Simulation summary

Compound; Space group; System; Method; Remark; Result
gaseous RuClBr3⁻; -; quartet, anion of: tribromochlororuthenium; PBE0-D3(BJ)//ωB97X-D3(BJ); a ground state's spin is unsure; "electronic energy of the sextet relative to the quartet 0.03 eV; electronic energy of the doublet relative to the quartet 0.39 eV"
OH-terminated amorphous SiO2 (4.1 OH nm⁻²); -; "reaction Ru(tmm)(CO)3 → Ru(tmm)(CO)2* + CO (Ru(tmm)(CO)3 = tricarbonyl(trimethylenemethane)ruthenium) at a full inhibitor layer of trimethoxy(propyl)silane (bound by Si(nPr)(OMe)3 + H* → SiC5H13O2* + CH4O; 2.8 per nm²), less one molecule per cell,, 1.45 nm² supercell"; HSE06-D3(BJ)//r²SCAN+rVV10; "not checked against measurements; one patch of a glass that a learned potential made; the slab has a lower form"; reaction energy (from the separated reactants to the adsorbed products) 0.71 eV
aminated monoclinic HfO2(001), with 3.8 bridging NH2 and 3.8 bridging OH per nm²; -; "C atom (in C5H7O2; bonded to 3 H and C; one of 2 alike) of reacted acetylacetone (enol) (split into C5H7O2 (on Hf) and H (on N)), coverage 0.95 per nm²"; PBEsol ΔSCF on r²SCAN+rVV10 geometries; "its lab check passed, but had no case like this; the surface is metastable, as it has a lower form; other products may be lower"; core-level C 1s binding energy (from the vacuum level of the adsorbate-free surface, calibrated to one measured line) 289.93 eV
amorphous InGaZnO4 of low density (4.75 g/cm³); -; "In atom (neighbours O at 2.07, 2.13, 2.13, 2.17 and 2.17 Å; nearest metal Ga at 2.98 Å; 4.66 Å from the defect) at an O vacancy holding one H (charge 0; as H on metal; the missing O was bonded to 2 Ga and 1 Zn; nearest metals Zn at 1.7 Å, Ga at 1.7 Å, Ga at 2.7 Å, Ga at 3.6 Å and In at 3.8 Å)"; r²SCAN; "a learned potential made the glass; it may ionize in a larger cell; this form is never the stable one in HSE06"; "net s spin on the atom (in its PAW sphere) 0.004 electrons; net p spin on the atom (in its PAW sphere) -0.001 electrons; net d spin on the atom (in its PAW sphere) 0.000 electrons"
Si(111), with one Cl on each top Si atom; -; "etch step F(g) → F (on its neighbour Si), with the surface's Si-Si parted (the first reaction of F• near the Si-Si back bond of (*Si)2SiCl2; once the site has reacted with 1 Cl2), 1.15 nm² cell"; RPBE//r²SCAN+rVV10; "not checked against measurements; an adsorbed atom starts beneath the surface; includes the strain of a crowded layer"; reaction energy (from the separated reactants to the product) -3.27 eV
ordered Ga0.125Al0.875N; Cm; Ti_Ga defect, chemically ordered alloy; r²SCAN with HSE06 band edges; "less sure for a partly filled d or f shell; the host's gap may be too narrow; this method missed its lab check"; "transition level above valence band (+1/0) 3.85 eV; transition level below conduction band (+1/0) 1.38 eV; transition level above valence band (0/-1) 4.98 eV; transition level below conduction band (0/-1) 0.25 eV"
the gas-phase dissociation SiMe3(NEtMe)⁺ → SiMe2(NEtMe)⁺ + CH3; -; -; ωB97M-V//ωB97X-D3(BJ); not checked against measurements; dissociation energy at 0 K 1.75 eV
amorphous Ga-Zn-O with Ga:Zn = 1:5; -; "Zn atom (neighbours O at 1.93, 2.01, 2.14 and 2.18 Å; nearest metal Zn at 2.96 Å; 2.03 Å from the defect) at an O vacancy (charge +1; the missing O was bonded to 4 Zn; nearest metals Zn at 2.0 Å, Zn at 2.0 Å, Zn at 2.1 Å, Zn at 2.2 Å and Zn at 2.8 Å)"; r²SCAN; "a learned potential made the glass; it may ionize in a larger cell; this form is never the stable one in HSE06"; "net s spin on the atom (in its PAW sphere) 0.004 electrons; net p spin on the atom (in its PAW sphere) 0.003 electrons; net d spin on the atom (in its PAW sphere) 0.008 electrons"
amorphous Al2SiO5; -; reaction Al-O + HF → Al-F + H-O of one molecule with one Al-O bond, lowest found in a search over such bonds; rev-vdW-DF2 on r²SCAN+rVV10 geometries; "the same calculation in r2SCAN+rVV10 missed its lab check on reaction energies; a learned potential made the glass; the search is unsure in glasses with a metal; the attacked bond doesn't fully break"; reaction energy (from the free gas and the empty glass, negative if favourable) -1.87 eV
SiIOCH(CH2N(CH3)2)(CH3) adsorbed on Si-terminated NiSi2(111); -; -; rev-vdW-DF2; -; "O-Si bond length within the adsorbate 1.67 Å; Si-I bond length within the adsorbate 2.66 Å"
V_O defect decorated with H and F in the vicinity of the a-SiO2-on-a-InGaZnO4 interface (structural model 2); -; 0.4 Å into the a-SiO2 from interface 1; HISS; "one site in one model; one charge is only metastable; includes a wider rearrangement of the stack; its depth differs with its charge; the same calculation in HSE06 missed its lab check"; transition level above valence band of amorphous InGaZnO4 (+2/0) 3.58 eV
β-Si3N4; P63/m; interstitial Ag, charge +1, atom: Si with 4 N at 1.70 to 1.77 Å, 2.7 Å from the defect; r²SCAN ΔSCF; "such values missed their lab check; the frozen core may make Si's shifts 10 to 20% too large"; "core-level Si 2p binding-energy shift (relative to the perfect crystal) 0.64 eV; initial-state part of the Si 2p shift (relative to the perfect crystal) 0.68 eV; final-state (screening) part of the Si 2p shift (relative to the perfect crystal) -0.04 eV"
TiSi2 (titanium silicide); Fddd; unsupported 1.07-nm-thick nanosheet with (001) faces, made, a < b < c, 5 atomic layers thick, ordered H adlayer on the top surface at 5.1 atoms/nm²; RPBE on rescaled r²SCAN geometries; this method missed its lab check on elements' work functions; work function (mean of the top and bottom faces) 3.72 eV
the aqueous cleavage of the Si-Si bond of Si(SiH3)F2-SiH3 (a cluster model of silicon) by HF; -; 6 further explicit waters, etchant at 1 mol/L, associative path; LC-ωPBE-D3(BJ)/SMD//B3LYP-D4; "this method missed its lab check; in ωB97M-V/SMD it lies below a neighboring minimum, so is no barrier from that side"; Gibbs energy of the third transition state relative to the separated reactants (2 H transfers, 25 °C) 76.4 kJ/mol
single Cu adatom at a B-type step on Cu(111) with Sb in every other edge site; -; -; r²SCAN+rVV10; "this method missed its lab check on barriers; the adatom is metastable, as it's lower once it enters or rearranges the surface; it may sink or react before it hops; the added element's arrangement is assumed"; "hopping barrier on the upper terrace 0.093 eV; hopping barrier along the step's foot 0.309 eV; barrier for descending the step by a hop, from its upper edge 1.405 eV; Ehrlich-Schwoebel barrier by a hop (descent saddle less terrace saddle) 1.311 eV; barrier for descending the step by exchange, from its upper edge 0.317 eV; Ehrlich-Schwoebel barrier by exchange (descent saddle less terrace saddle) 0.223 eV"
gas-phase dissociative electron attachment e⁻ + Se(SiMe3) → Se + SiMe3⁻; -; -; r²SCAN-D4//ωB97X-D3(BJ); not checked against measurements; thermochemical threshold energy at 0 K 2.75 eV
Ta(CH3)2Cl2 on Si-terminated TaSi2(10-12); -; -; optB88-vdW//rev-vdW-DF2; "the same calculation in rev-vdW-DF2 missed its lab check; the surface itself rearranges; some starts fell apart, so it may be short-lived"; formation energy (against Ta(s), CH4(g), HCl(g) and H2(g)) -1.37 eV
neutral Kr atom interacting with a neutral Sr atom in vacuum; -; different orbitals for different spins, lowest state found; scalar-relativistic r²SCAN; -; "expectation value of S² (3.5 Å apart) 0.00; expectation value of S² (3.75 Å apart) 0.00; expectation value of S² (4 Å apart) 0.00"
*HCOOH → *HCOO + *H on Ir(111) predosed with fluorine to 11.6 atoms nm⁻²; -; surface cell area 1.03 nm²; harmonic transition-state theory on RPBE//rev-vdW-DF2; the barrier may be too high, as the path starts above the reactants' lowest state; "log10 of the forward rate constant in s⁻¹ (200 °C) 1.2; log10 of the forward rate constant in s⁻¹ (300 °C) 3.2; log10 of the forward rate constant in s⁻¹ (400 °C) 4.7; log10 of the backward rate constant in s⁻¹ (300 °C, per site at unit coverages) 5.5"
Ge; Fd-3m; γ-line for a rigid shift of 1/6[11-2] on the (111) plane, slip between the narrowly spaced planes (glide set), 3% out-of-plane tension, p–V-type work against that constant normal stress counted; PBEsol on r²SCAN geometries; not checked against measurements; "unstable stacking fault energy (relaxed only along the normal) 1305 mJ/m²; fault energy after the whole slip (relaxed only along the normal) 60.7 mJ/m²"
the gas-phase dissociative ionization e⁻ + NiOI → NiO⁺ + I + 2 e⁻; -; -; PBE0-D3(BJ)//ωB97X-D3(BJ); not checked against measurements; thermochemical threshold energy at 0 K 11.57 eV
an isolated pair of neutral Be and Bi atoms; -; lowest electronic state found, relative to the separate atoms; scalar-relativistic Hartree-Fock; "not checked against measurements; lacks spin-orbit coupling, which matters here"; "interaction energy (0.8 Å apart) 132.1 eV; interaction energy (0.9 Å apart) 85.06 eV; interaction energy (1 Å apart) 56.39 eV; interaction energy (1.1 Å apart) 38.41 eV; interaction energy (1.2 Å apart) 26.72 eV; interaction energy (1.3 Å apart) 18.87 eV"
surface-bound Ru(CH3CH(CH2)CH3)F4 on RuAl(100) with aluminum termination; -; -; rev-vdW-DF2; -; "shortest bond from adsorbate Ru to surface Al 2.73 Å; shortest bond from adsorbate F to surface Al 1.78 Å; Ru-C bond length within the adsorbate 2.08 Å; longest C-C bond length within the adsorbate 1.54 Å; longest Ru-F bond length within the adsorbate 2.14 Å"
amorphous Al2O3 with 7.2 OH per nm²; -; "reaction MeSO3H → O3SMe* + H* (by O-H scission; MeSO3H = methanesulfonic acid), 1.11 nm² cell"; r²SCAN+rVV10; "not checked against measurements; one patch of a glass that a learned potential made; the slab has a lower form"; reaction energy (from the separated reactants to the adsorbed products) -1.65 eV
O interstitial in amorphous In-Ga-Zn-O (In:Ga:Zn = 5:1:6); -; at a site where it rests at charge 0 as a peroxide ion, with O bonded to Zn at 2.05 Å, Zn at 2.16 Å, In at 2.22 Å, and O bonded to Zn at 1.94 Å, Zn at 2.24 Å, In at 2.32 Å, Zn at 2.46 Å; r²SCAN; "a learned potential made the glass; not checked against measurements, and a related check on crystals missed; a single hole may be bound too weakly; one site in one model"; effective correlation energy U -0.56 eV
Si0.5Ge0.5 (001) 2x1, clean, fully strained to Si, in-plane strain −2.0%; -; reaction C (adatom) + Si (top layer) → C (top layer) + Si (adatom) (an adatom's exchange into the top layer), 2.36 nm² surface cell; RPBE//r²SCAN+rVV10; "not checked against measurements; one random arrangement of the alloy"; reaction energy -0.37 eV
ZrN (zirconium nitride); Fm-3m; Ru_N defect, chemical potentials bounded by the elemental phases or spontaneous vacancy formation, competing compounds not considered; PBEsol on r²SCAN geometries; not checked against measurements; "solution energy (Zr-rich, Ru from bulk Ru) 3.95 eV; solution energy (N-rich, Ru from bulk Ru) 6.93 eV"
gas-phase dissociative ionization e⁻ + iPrOH → (CH3)2COH + H⁺ + 2 e⁻; -; parent molecule: isopropanol; ωB97M-V//ωB97X-D3(BJ); -; thermochemical threshold energy at 0 K 17.39 eV
reaction [MoO2(H3SiO4)(OH)(H2O)2] ⇌ [MoO3(H3SiO4)]⁻ + 2 H2O + H⁺ in aqueous solution; -; ligand, in any protonation state: silicate; r²SCAN-D4/SMD//B3LYP-D4 with no outer waters and a literature proton hydration energy; "the same calculation in ωB97M-V/SMD missed its lab check; the method's mean absolute error on like measurements is 4.0 log units"; pKa at 25 °C -1.9
a-InGaZnO (In:Ga:Zn = 2:3:1); -; "In atom (bonded to 5 O and 1 H; to 6 O without the defect; 1.92 Å from the defect) at an O vacancy holding two H (charge +2; as one H on metal and a hydroxyl; the missing O was bonded to 2 In, 1 Ga and 1 Zn; nearest metals Ga at 1.8 Å, In at 2.2 Å, Zn at 2.5 Å, In at 2.5 Å and In at 3.6 Å)"; HSE06 on r²SCAN geometries; "such values missed their lab check, which had only other elements; a learned potential made the glass; the sign means little, as η is near 1"; quadrupole coupling C_Q of ¹¹⁵In 181 MHz
vapor-phase ligand metathesis of MoF6 with SiH2I2 giving MoF5I and SiH2FI; -; -; PW6B95-D3(BJ)//ωB97X-D3(BJ); not checked against measurements; activation enthalpy at 298 K (from separated reactants, singlet path) 75.8 kJ/mol
CH3C(O)CHC(CH2)O adsorbed on Rh(111) precovered with 15.9 Si per nm²; -; 1.57 nm² cell; rev-vdW-DF2; -; "shortest bond from adsorbate O to surface Si 1.68 Å; shortest bond from adsorbate C to surface Si 1.95 Å; longest C-C bond length within the adsorbate 1.55 Å; longest C-O bond length within the adsorbate 1.45 Å"